Computed values

compound, case, method, generalised configuration coordinate offset ΔQ between the +1 and 0 charge states [amu^½ Å], maximum atomic displacement between charge states +1 and 0 [Å]
m-HfO2, "V_O-Al_Hf pair, on O bonded to 3 Hf at 2.08 Å on average, magnetization 0 μB per cell at charge +1 and 1 μB per cell at charge 0", HISS, 3.40, 0.18